We ran DFT (PBE) on Ge₂Se₃Sn in P3̄m1, trigonal (+0.5% biaxial strain in the (0001) plane) and found that its volume is 24.5 Å³ per atom.